Computed values

Crystal & Space group & Case & Functional & Remark & Surface energy σ [J/m²] \\
\hline
HfAu & P4/mmm, #123 & (211) surface plane & r2SCAN & - & 1.63 \\
Sc2MgGe2 & P4/mbm, #127 & (221) surface plane & r2SCAN & - & 1.33 \\
HfTa2 & P63/mmc, #194 & (11-21) surface plane & r2SCAN & - & 2.34 \\
MgRhSb & F-43m, #216 & (110) surface plane & r2SCAN & - & 1.03 \\
Sc2Mn3Al & C2, #5 & (001) surface plane & r2SCAN & - & 1.74 \\
Li2SrGeTe4 & I-42m, #121 & (211) surface plane & r2SCAN & - & 0.35 \\
CaZn2F6 & P-31m, #162 & (10-11) surface plane & r2SCAN+rVV10 & - & 0.67 \\
ZrRh6Ge4 & P-6m2 & (11-21) surface & r2SCAN & - & 1.74 \\
Ca3Ag4Al7 & C2/m & (20-1) surface & r2SCAN & - & 0.98 \\
SrIr2O6 & P-31m, #162 & (2-1-14) surface plane & r2SCAN & - & 0.92 \\
MgMnTiO4 & Imma, #74 & (001) surface plane & r2SCAN & - & 0.92 \\
GaS & R3m, #160 & (0001) surface plane & r2SCAN+rVV10 & - & 0.13 \\
Cd2Zn & Fm-3m, #225 & (311) surface plane & r2SCAN & - & 0.68 \\
Ti6In2O & C2/m, #12 & (001) surface plane & r2SCAN & - & 1.57 \\
Sr2Rh4PtB4 & Fmmm & (021) surface & r2SCAN & - & 1.61 \\
GdPt2Si2 & P4/nmm, #129 & (101) surface plane & r2SCAN+rVV10 & - & 1.74 \\
Ni3Sn & Pmmn, #59 & (121) surface plane, no spin & r2SCAN & - & 1.75 \\
Mn4RuAl5 & P4/m, #83 & (110) surface plane & r2SCAN & - & 1.89 \\
Ce2CoSi2 & C2/m & (11-3) surface & r2SCAN & - & 1.09 \\
La4Mn3RuSi4 & P-4m2, #115 & (001) surface plane & r2SCAN+rVV10 & - & 0.66 \\
ZrRhCu2 & I4/mmm, #139 & (110) surface plane & r2SCAN+rVV10 & - & 2.34 \\
Ti2P & Pnma & (112) surface & r2SCAN & - & 2.03 \\
Sr6Nb2O11 & P1 & (1-11) surface & r2SCAN+rVV10 & may be polar & 1.29 \\
Rb3Ta(O2)4 & I-42m, #121 & (301) surface plane & r2SCAN & may be polar & 0.39 \\
TmTe5 & Cmcm & (021) surface & r2SCAN+rVV10 & - & 0.28 \\
Ca5Al5Sn & P-6m2, #187 & (0001) surface plane & r2SCAN & - & 0.62 \\
Na6GaGe2 & R-3m & (0001) surface & r2SCAN+rVV10 & - & 0.37 \\
As2SeS2 & R-3m, #166 & (10-14) surface plane & r2SCAN+rVV10 & perhaps lowered by a distortion & 0.23 \\
LaAgZnAs2 & P2/m, #10 & (111) surface plane & r2SCAN+rVV10 & - & 0.64 \\
Y5InSe4 & I4/m & (310) surface & r2SCAN+rVV10 & - & 0.77 \\
Zr6CuO & P-1, #2 & (010) surface plane & r2SCAN & - & 1.68 \\
Sc3AgS & Pnma, #62 & (203) surface plane & r2SCAN & - & 1.25 \\